Computed values

* La₃Pd₇Ge₄ (C2/m): r²SCAN unscreened Drude plasma frequency ħω_p 2.67 eV, lowest bare plasma energy over all polarisations 2.33 eV, lowest bulk plasmon energy 12.98 eV, α_s (opaque sample) 46 %, VLT (10 nm film) 27 %, width of the hyperbolic region 0.00 eV